With r2SCAN+rVV10, we obtain for a-(Hf$_{0.15}$Ti$_{0.09}$Te$_{0.76}$)O$_{2}$ (remark: a learned potential made the glass) a mass per unit volume of 5.902 g/cm³, a Young's modulus (Y) of 57.8 GPa, an average cation coordination of 4.55, an average bond length d$_{avg}$ of 1.990 angstrom and a formation energy relative to the pure elements of -1.69 eV per atom. With r2SCAN+rVV10, we obtain for a-La-Zr-Te-O (cation ratio La:Zr:Te = 32:7:61) (remark: a learned potential made the glass) a mass per unit volume of 5.626 g/cm³, a Young's modulus (Y) of 49.8 GPa, an average cation coordination of 5.20, an average bond length d$_{avg}$ of 2.230 angstrom and a formation energy relative to the pure elements of -2.12 eV per atom. Calculations on a-Si-Al-P-O (cation ratio Si:Al:P = 49:32:19) with r2SCAN+rVV10 (remark: a learned potential made the glass) yield a mass per unit volume of 2.368 g/cm³, a Young's modulus (Y) of 67.4 GPa, an average cation coordination of 4.06, an average bond length d$_{avg}$ of 1.649 angstrom and a formation energy relative to the pure elements of -2.90 eV per atom. Calculations on a-(Zr$_{0.36}$Si$_{0.35}$Hf$_{0.23}$Ti$_{0.06}$)O$_{2}$ with r2SCAN+rVV10 (remark: a learned potential made the glass) yield a mass per unit volume of 5.048 g/cm³, a Young's modulus (Y) of 105 GPa, an average cation coordination of 5.38, an average bond length d$_{avg}$ of 1.975 angstrom and a formation energy relative to the pure elements of -3.37 eV per atom.